Simulation summary

* NbZrW<sub>2</sub>C<sub>4</sub> (space group P2/m): optB88-vdW density of states within about 0.2 eV of the Fermi energy 0.360 states/eV per atom
* monoclinic NbTe2 (space group C2/m), +4.5% biaxial strain in the (010) plane: rSCAN density of states within about 0.2 eV of the Fermi energy 0.439 states/eV per atom
* InBi<sub>2</sub> (space group P6/mmm), +1.6% uniaxial strain along [1-100]: DFT (LDA) density of states within about 0.2 eV of the Fermi energy 0.508 states/eV per atom, avg. Fermi velocity v<sub>F</sub> 10.14 10⁵ m/s
* CdAsI (space group P2<sub>1</sub>/m), -1.5% biaxial strain in the (001) plane: HSE06+D3(BJ) density of states within about 0.2 eV of the Fermi energy 0.120 states/eV per atom
* LaAuZnBi<sub>2</sub> (space group P3m1): SCAN (remark: doubtful: the average over energy may be far from the value at the Fermi level itself, and can even change the other way) density of states within about 0.2 eV of the Fermi energy 0.054 states/eV per atom
* Ti<sub>3</sub>MoAl<sub>2</sub> (space group P-3m1): HSEsol (remark: doubtful: the average over energy may be far from the value at the Fermi level itself, and can even change the other way) density of states within about 0.2 eV of the Fermi energy 0.218 states/eV per atom
* Y<sub>2</sub>FeC (space group Immm), +1% biaxial strain in the (001) plane: DFT-r2SCAN density of states within about 0.2 eV of the Fermi energy 0.477 states/eV per atom, avg. Fermi velocity v<sub>F</sub> 3.322 10⁵ m/s, spin polarization P close to the Fermi level -10.90 %, largest atomic spin magnetic moment 1.883 μB
* HgSe (space group I-43m): r2SCAN+rVV10 density of states within about 0.2 eV of the Fermi energy 0.128 states/eV per atom
* AuCu<sub>2</sub>Sn<sub>4</sub> (space group C2/m): vdW-DF-cx density of states within about 0.2 eV of the Fermi energy 0.373 states/eV per atom
* Hf<sub>2</sub>TaW<sub>6</sub> (space group C2/m): vdW-DF-cx density of states within about 0.2 eV of the Fermi energy 0.747 states/eV per atom
* Cu<sub>7</sub>Ag (space group P-6m2), -0.75% biaxial strain in the (10-10) plane: DFT-r2SCAN density of states within about 0.2 eV of the Fermi energy 0.323 states/eV per atom, ΔE vs. the undeformed cell 0.851 meV per atom, mean biaxial stress (tension positive) -1.435 GPa
* Y<sub>2</sub>FeO<sub>4</sub> (space group I4/mmm), at 2 GPa: DFT-PBEsol density of states within about 0.2 eV of the Fermi energy 0.276 states/eV per atom, spin polarization P close to the Fermi level -65.33 %, largest atomic spin magnetic moment 2.246 μB
* TaWMo<sub>2</sub>C<sub>4</sub> (space group P3m1): DFT-PBEsol density of states within about 0.2 eV of the Fermi energy 0.340 states/eV per atom
* Mg<sub>3</sub>Y<sub>4</sub>Fe<sub>2</sub> (space group P2/m): DFT-HSE06 (remark: doubtful: it relaxed to a cell whose proportions differ from the given one's by over 8%) density of states within about 0.2 eV of the Fermi energy 0.532 states/eV per atom, spin polarization P close to the Fermi level -0.91 %, largest atomic spin magnetic moment 3.031 μB
* UCoP<sub>2</sub> (space group P4/nmm): DFT (LDA) density of states within about 0.2 eV of the Fermi energy 1.737 states/eV per atom, spin polarization P close to the Fermi level 21.87 %, largest atomic spin magnetic moment 0.338 μB
* InAl<sub>3</sub>N<sub>3</sub>Sb (space group Cm): DFT-r2SCAN density of states within about 0.2 eV of the Fermi energy 0.191 states/eV per atom
* Ti<sub>5</sub>C<sub>4</sub>N (space group Immm), +0.75% biaxial strain in the (010) plane: OFR2 density of states within about 0.2 eV of the Fermi energy 0.198 states/eV per atom
* Nb<sub>2</sub>Au (space group I4/mcm): DFT-PBEsol density of states within about 0.2 eV of the Fermi energy 0.909 states/eV per atom
* TaSn<sub>2</sub>S<sub>6</sub> (space group C2/m): DFT-r2SCAN density of states within about 0.2 eV of the Fermi energy 0.179 states/eV per atom
* γ-FeSi<sub>2</sub>: DFT-PBEsol density of states within about 0.2 eV of the Fermi energy 0.873 states/eV per atom, avg. Fermi velocity v<sub>F</sub> 4.090 10⁵ m/s
* Ba<sub>2</sub>Ga<sub>3</sub>Al<sub>4</sub>Ge (space group P-4m2), +3% biaxial strain in the (001) plane: r2SCAN+SOC density of states within about 0.2 eV of the Fermi energy 0.249 states/eV per atom, mean biaxial stress (tension positive) 2.906 GPa
* Ti<sub>3</sub>SeTe<sub>5</sub> (space group P3m1): HSE06+D3(BJ) density of states within about 0.2 eV of the Fermi energy 0.255 states/eV per atom
* WC (space group P213): DFT-HSE06 density of states within about 0.2 eV of the Fermi energy 0.340 states/eV per atom
* rutile RuO<sub>2</sub>: DFT-r2SCAN density of states within about 0.2 eV of the Fermi energy 0.505 states/eV per atom
* VSe (space group P6<sub>3</sub>/mmc): DFT (LDA) (remark: not the ground state) density of states within about 0.2 eV of the Fermi energy 1.093 states/eV per atom, avg. Fermi velocity v<sub>F</sub> 2.245 10⁵ m/s, spin polarization P close to the Fermi level 63.27 %, largest atomic spin magnetic moment 2.754 μB
* In<sub>2</sub>PSb (space group P-4m2), at 1.5 GPa: DFT-HSE06 (remark: doubtful) density of states within about 0.2 eV of the Fermi energy 0.337 states/eV per atom
* Ca<sub>2</sub>In<sub>6</sub>Cd (space group P-3m1): DFT-HSE06 density of states within about 0.2 eV of the Fermi energy 0.334 states/eV per atom
* Zr<sub>4</sub>N<sub>5</sub> (space group C2/m): N12 density of states within about 0.2 eV of the Fermi energy 0.215 states/eV per atom
* Y<sub>3</sub>PdIn<sub>5</sub> (space group P-62m), -0.75% uniaxial strain along [1-100]: DFT-r2SCAN density of states within about 0.2 eV of the Fermi energy 0.286 states/eV per atom, ΔE vs. the undeformed cell 0.408 meV per atom, uniaxial stress (+ tensile, − compressive) -0.777 GPa
* Mn3CuAl4 (space group Pmmm), +1.2% biaxial strain in the (001) plane: BLYP density of states within about 0.2 eV of the Fermi energy 0.849 states/eV per atom, spin polarization P close to the Fermi level -45.72 %, largest atomic spin magnetic moment 1.865 μB
* Ce<sub>2</sub>Ir<sub>3</sub>PdSi<sub>4</sub> (space group P-4m2): DFT-r2SCAN (remark: doubtful: the average over energy may be far from the value at the Fermi level itself, and can even change the other way) density of states within about 0.2 eV of the Fermi energy 0.778 states/eV per atom
* CuGeSe2 (space group R-3m), on the lattice of SnGeSe2: DFT-PBEsol density of states within about 0.2 eV of the Fermi energy 0.245 states/eV per atom